DFT results

InGaZnO4 (amorphous, quench rate = 270 K/ps), O atom (bonded to 1 Ga and 3 Zn; 3.05 Å from the defect) at an O vacancy holding one H (charge -1; as H on metal; the missing O was bonded to 2 In and 2 Zn; nearest metals Zn at 1.9 Å, In at 2.0 Å, In at 2.5 Å, Zn at 2.8 Å and In at 3.5 Å) by r2SCAN (remark: not checked against measurements; a learned potential made the glass; metals trap two of the electrons, and in HSE06 such forms are almost never as stable as charge +1; includes a lasting rearrangement of the glass; without the cell's charged background, about 0.2 eV higher per unit of positive charge; with the core hole its sign may differ) → initial-state O 1s binding-energy shift (relative to its element's mean in the defect-free film) 0.14 eV, initial-state O 1s binding-energy shift (relative to the same atom without the defect) -0.10 eV